First-principles data

1. B3 AlSb, B_Al center, neutral: HSE isotropic on-site force constant of B 8.9 eV/Å²
2. cubic In2O3, B_In center, C2-symmetric In site, neutral, B relaxed off the site, like an interstitial beside a vacancy: r²SCAN on-site force constant of B along the softest direction 17.0 eV/Å², middle eigenvalue of the on-site force-constant matrix of B 35.9 eV/Å², on-site force constant of B along the stiffest direction 39.5 eV/Å²
3. zinc-blende InP, B_P center, charge -2: r²SCAN isotropic on-site force constant of B 12.0 eV/Å²
4. wurtzite GaN [P63mc], B on Ga's site, neutral: HSE (remark: from a small supercell, whose images affect the defect strongly) on-site force constant of B along the softest direction 16.8 eV/Å², middle eigenvalue of the on-site force-constant matrix of B 16.9 eV/Å², on-site force constant of B along the stiffest direction 16.9 eV/Å²
5. monoclinic HfO2 [P21/c], B on Hf's site, charge -1, B relaxed off the site, like an interstitial beside a vacancy: HSE on-site force constant of B along the softest direction 17.0 eV/Å², middle eigenvalue of the on-site force-constant matrix of B 41.6 eV/Å², on-site force constant of B along the stiffest direction 55.7 eV/Å²
6. zinc-blende SiC, B_i center, charge +1: HSE (remark: from a small supercell, whose images affect the defect strongly) on-site force constant of B along the softest direction 9.7 eV/Å², middle eigenvalue of the on-site force-constant matrix of B 23.6 eV/Å², on-site force constant of B along the stiffest direction 23.6 eV/Å²
7. zinc-blende ZnSe [F-43m], B on Zn's site, charge +1: GGA-PBEsol isotropic on-site force constant of B 9.6 eV/Å²